amorphous HfO2 with 6.7 OH per 100 Å² of surface, (cyclopentadienyl)tris(dimethylamido)zirconium adsorbed on a full inhibitor layer of butanethiol (bound by BuSH + OH* → C4H9S* + H2O; 3.3 per nm²), surface cell area 1.19 nm² by r2SCAN+rVV10 (remark: one patch of a glass that a learned potential made) -> shortest Zr–H distance between the molecule and an inhibitor (Zr in the molecule, H in the inhibitor) 3.24 Å, elevation of the precursor's Zr above the highest non-hydrogen atom of the undisturbed layer 0.9 Å, Bader charge of the adsorbate 0.01 e